orthorhombic La4Bi2S9 (Pnma)
functional: r2SCAN+rVV10
shear modulus: 32.9 GPa
Young's modulus: 86.0 GPa
Poisson ratio: 0.31
density: 5.67 g/cm³
hydrostatic bulk modulus: 73.4 GPa
universal anisotropy index: 0.17